{"compound": "Al5PtPdBa", "space_group": "Imm2", "method": "DFT (r2SCAN)", "mean Bader charge (Ba) [e]": 1.20, "mean Bader charge (Pd) [e]": -3.45, "mean Bader charge (Pt) [e]": -4.16, "mean Bader charge (Al) [e]": 1.28}
{"compound": "Sn6Ta6Sc", "space_group": "P6/mmm", "method": "DFT (r2SCAN)", "mean Bader charge (Sc) [e]": 1.51, "mean Bader charge (Ta) [e]": 0.44, "mean Bader charge (Sn) [e]": -0.69}
{"compound": "CsTl2MgCl5", "space_group": "Immm", "method": "r²SCAN+rVV10", "mean Bader charge (Cs) [e]": 0.88, "mean Bader charge (Tl) [e]": 0.75, "mean Bader charge (Mg) [e]": 1.74, "mean Bader charge (Cl) [e]": -0.82}
{"compound": "KAlSnS4", "space_group": "I-4", "method": "r²SCAN+rVV10", "mean Bader charge (K) [e]": 0.83, "mean Bader charge (Al) [e]": 2.33, "mean Bader charge (Sn) [e]": 1.62, "mean Bader charge (S) [e]": -1.19}